DFT results

| Formula | Space group | Functional | Calculated minimum direct energy gap [eV] | Calculated fundamental gap including spin–orbit effects [eV] | Calculated smallest direct gap including spin–orbit coupling (SOC) [eV] |
|---|---|---|---|---|---|
| SnNbO₄ | Cm | DFT-HSE06 | 2.32 | 1.89 | 2.32 |